First-principles data

Calculations on a 2D sheet of alpha-MgCl2 (2-layer) with HSE06@PBE yield an electron affinity of 1.87 eV.